PET-OMat-S+D3(BJ) (machine-learned potential) gives tetragonal CuAgB2S4 (space group I-4) ((100) plane strained biaxially by -1.2%) a lowest optical phonon frequency at Γ (imaginary shown as negative) of 54.78 cm⁻¹.

PET-OMat-S (machine-learned potential) predicts that hexagonal YPdP (space group P6_3/mmc) has a formation energy from the elements of -1.28 eV/atom.